Calculated properties

When orthorhombic ReRhPt (Pnma) is calculated with DFT (r2SCAN), the net magnetic moment is 0.0 μB/atom.
We ran r²SCAN+D4 on triclinic AgHCO₃ (P1̄) and found that its holes' least distance to the next band, among the states near their edge is 0.53 eV, its hole mass in the lightest direction is 1.06 mₑ, its hole mass in the heaviest direction is 38.7 mₑ, its holes' distance to the next band at their edge is 1.30 eV and its mean hole mass within the layers is 2.13 mₑ.
We ran DFT (r2SCAN) on triclinic Hf₃F₁₁ (P1) and found that its volume is 13 Å³/atom.
When InTiNbN4 (Cmc21) is calculated with DFT (r2SCAN) (remark: without LO-TO splitting), the highest zone-center phonon frequency is 741 cm-1.
We ran DFT (r2SCAN) on trigonal LiYAu₂P₂ (P3̄m1) and found that its density is 8.31 g/cm³, its energy above competing phases is 102 meV/atom, its cohesive energy is 4.04 eV/atom and its states at Fermi level is 0.08 per eV per atom.
When KZnSiP2 (C2/m) is calculated with DFT (r2SCAN), the volume is 22 Å³/atom.
When cubic Be₂C (diberyllium carbide) (Fm3̄m) is calculated with DFT (r2SCAN), the formation energy is -0.3 eV/atom. When it is measured, the formation enthalpy is -28 kcal/mol (298 K).
When tetragonal Zr₄PtCu (I422) is calculated with DFT (r2SCAN), the volume is 20 Å³/atom.
When Li3VO4 (P-43m) (temperature: 300) is calculated with Boltzmann equation in PET-OMat, on a structure that the potential relaxed and DFT didn't, the share of the lattice thermal conductivity that is tunnelling between modes at 300 K by the Boltzmann equation in a learned potential is 3 %, the share of the heat-carrying phonons' scattering that is by four-phonon collisions at 300 K by the Boltzmann equation in a learned potential is 7 % and the free path beyond which half of the heat is carried at 300 K by the Boltzmann equation in a learned potential is 24.3 nm.
We ran DFT (r2SCAN) on Sr(N3)2 (I4/mmm) and found that its net magnetic moment is 0.0 μB/atom.
We ran DFT (r2SCAN) on rhombohedral CaAl₂O(BO₃)₂ (R32) and found that its net magnetic moment is 0.0 μB/atom.
When orthorhombic Th₂BeAlSi₂ (Imm2) is calculated with DFT (r2SCAN), the phonon-limited resistivity at 300 K along the best direction in r2SCAN is 17.09 μΩ cm, the ratio of the highest to the lowest resistivity by direction in r2SCAN is 1.59, the phonon-limited resistivity at 77 K by Ziman's formula in r2SCAN is 2.61 μΩ cm, the rise of the phonon-limited resistivity with temperature at 300 K is 0.39 % per K, the Drude lifetime of the electrons at 300 K in r2SCAN is 16.0 fs and the plasma energy in r2SCAN is 3.91 eV.